First-principles data

When the AlAuAsBr (010) surface (#9) (9.1 Å film) is calculated with GGA-PBE, the valence band maximum below the vacuum level is 5.32 eV. When AgCo (#194) is calculated with PET-OMat-S (machine-learned potential), the frequency of the lowest Γ-point optical mode (negative values denote imaginary frequencies) is 55.47 cm^-1. We ran PBE+D3(BJ) on Te on the I site in SbSI (#62) (1 in 8) and found that its substitutional energy is 1.76 eV. When a thin film exposing the (001) face of Al2Co (about 8 Å thick, with Ru for the outermost Al) is calculated with GGA-PBE, the WF is 4.42 eV. We ran GGA-PBE on antifluorite Li2Se and found that its average electronic part of the relative permittivity is 4.316, its n_avg (long-wavelength limit, mean over directions) is 2.078 and its linear birefringence (e-ray index minus o-ray index) is 0.000. We ran MACE-MPA-0 (machine-learned potential) on a neutral Nb vacancy in NbMo (Cmmm) (32-atom cell, Mo-rich) and found that its defect formation energy is 3.14 eV. We ran GGA-PBEsol on CdZnTe2 (R3m) and found that its E_form is -0.37 eV atom⁻¹. We ran GGA-PBEsol on Bi on the Pb site in PbLi3 (#225) (1 in 8) and found that its density of electronic states g(E) within roughly 0.4 eV on either side of the Fermi level is 0.316 states/eV per atom. We ran r²SCAN on the ordered Ga0.5Al0.5As (100) surface (#31) (4.0 Å film) and found that its calculated minimum direct band gap is 2.133 eV. We ran LDA on a neutral Sb interstitial in Sb2Te3 (Pnma) (40-atom cell, Sb-rich) (remark: doubtful: it includes the strain energy of another functional's geometry) and found that its defect formation energy is 1.59 eV. When ZrGeTe4 (Cmc21) is calculated with GGA-PBE, the E_form is -0.52 eV atom⁻¹. We ran PET-MAD-S 1.6+D3(BJ) (machine-learned potential) on a two-dimensional (2D) nanosheet of ordered Sb2Se1.5Te1.5 (#31) (2 layers) and found that its cleavage energy E_cl is 0.45 J m⁻². When InGaS3 (Cc) is calculated with GGA-PBEsol, the E_form is -0.61 eV atom⁻¹. When SnNiCuAg (#6) is calculated with r²SCAN, the density of electronic states g(E) within roughly 0.4 eV on either side of the Fermi level is 0.423 states/eV per atom. We ran vdW-DF-C09 on HfNCl (#166) and found that its calculated band gap is 2.05 eV. In the lab, HfNCl (R-3m) shows a band gap of 3.5 eV (β, indirect, approximate). We ran PBE+D3(BJ) on Mg3CdH2F6 (C2/m) (remark: doubtful) and found that its hole effective mass m_h* harmonically averaged over directions is 2.046 m_0. We ran GGA-PBE on the epsilon-Sn2Au (100) surface (10.6 Å film) and found that its mean nearest-neighbour distance is 2.823 Å, its height difference between the highest and lowest nuclei in the film is 9.040 Å and its closest atom–atom distance is 2.792 Å. When IrAl (#166) is calculated with r²SCAN, the lattice parameter along the a axis is 2.828 Å and the c is 12.17 Å. We ran r²SCAN on Ga on the Si site in stannite HgCu2SiTe4 (#121) (1 in 4) and found that its lattice parameter along the a axis is 6.133 Å, its c is 11.97 Å, its average of the 4 shortest interatomic distances from the doping site is 2.624 Å and its atomic volume change ΔΩ/Ω_0 is 0.356 %. We ran PBE+D3 on rh-In2O3 (remark: doubtful: it includes the strain energy of another functional's geometry) and found that its E_form is -1.54 eV atom⁻¹. When it is measured, the formation enthalpy is -1.9193 eV/atom (α, 298 K). We ran MACE-MPA-0+D3(BJ) (machine-learned potential) on Al2AsPO8 (#82) and found that its bulk elastic modulus is 19 GPa. We ran PBE+D3 on the ZnMg2S3 (11-20) surface (#164) (7.3 Å film) (remark: doubtful: it includes the strain energy of another functional's geometry) and found that its surface energy γ is 0.97 J m⁻². When a two-dimensional (2D) nanosheet of WAsBr (#6) (2 layers) is calculated with PBE+D3(BJ), the mean nearest-neighbour distance is 2.595 Å, the thickness excluding van der Waals radii is 10.20 Å and the mean layer spacing is 6.267 Å. When a neutral Ba antisite on the Sr site in ordered Ba0.5Sr0.5PtAs (#164) (24-atom cell) is calculated with GGA-PBEsol (remark: doubtful), the density of electronic states g(E) within roughly 0.4 eV on either side of the Fermi level is 0.527 states/eV per atom.